{"formula": "Nb2Ir2GaSb", "sg": "I-42d", "xc": "DFT-HSE06", "theoretical VBM–CBM gap [eV]": 0.97}
{"formula": "Cs₃NbF₈", "sg": "P6₃mc", "xc": "DFT-r2SCAN", "Nb NQCC (absolute value) [MHz]": 38.2, "position of the highest-frequency peak in the niobium NQR spectrum [MHz]": 6.36}